an extra Rh atom in amorphous TeO2, Fermi level at mid-gap by r2SCAN+rVV10 on r2SCAN geometries (remark: not checked against measurements; a learned potential made the glass; no lower charge was tried) → preferred charge state 1 e